First-principles data

| formula | symmetry | functional | result |
|---|---|---|---|
| rhombohedral Cs2Zr9C6Bi2Te2 | R-3 | PBEsol | formation energy from the elements -0.8 eV per atom |
| orthorhombic Mg4AgP3 | Imm2 | HSEsol | theoretical Eg^dir 1.23 eV; theoretical SOC-corrected band gap 1.18 eV; mass density 3.02 g cm⁻³; energy relative to competing phases 62 meV atom⁻¹ |
| rhombohedral KSr7Ir4Ta4O24 | R3 | r2SCAN | formation energy from the elements -2.6 eV per atom |
| rhombohedral SrLaAlZrO6(02-21) surface | R3 | r2SCAN | surface formation energy 1.3 J m⁻² |
| PrRhGe2 | Cmcm | r2SCAN | bulk modulus 111 GPa |
| B2SeS | R3m | HSEsol | net magnetization 0.0 μ_B/atom |
| tetragonal SmPt3Ge(211) surface | P4/nmm | r2SCAN | surface formation energy 1.4 J m⁻² |
| tetragonal hafnium germanate | I41/amd | r2SCAN | elastic shear modulus 96 GPa; E 251 GPa |
| YMg3(AsO4)(SO4)3 | P-4m2 | r2SCAN | net magnetization 0.0 μ_B/atom |
| monoclinic Th2TiO6 | C2/c | r2SCAN | net magnetization 0.0 μ_B/atom |
| tetragonal PbGeO4(110) surface | I41/a | r2SCAN | surface formation energy 0.9 J m⁻² |
| Mg2PdTe2 | I-42d | r2SCAN | net magnetization 0.0 μ_B/atom |